First-principles data

## OH-terminated a-InGaZnO4, reconstructed, then dosed with HF at 5.2 nm⁻², recoil ejection of ZnF from the surface, kick along the outward normal to the group ZnF as a whole with ligands that it shared with its neighbours, which has 3 Zn-O, 1 Zn-F and 1 F-Zn bonds to the surface and whose Zn lies 3.80 Å below the highest atom, 1.16 nm² cell at 0 K, one trajectory after a recoil of 10.98 eV, the departing fragment being the kicked atoms with any ligands that hung on them, less any that have broken away
r2SCAN molecular dynamics results
remark: may be off, as the trajectory didn't conserve energy well; a learned potential made the glass
vertical rise of the escaping fragment at 10.3 fs: 0.51 angstrom
vertical rise of the escaping fragment at 22.3 fs: 1.06 angstrom
vertical rise of the escaping fragment at 34.3 fs: 1.54 angstrom
vertical rise of the escaping fragment at 48.05 fs: 2.03 angstrom
vertical rise of the escaping fragment at 64.29 fs: 2.54 angstrom
vertical rise of the escaping fragment at 80.79 fs: 3.00 angstrom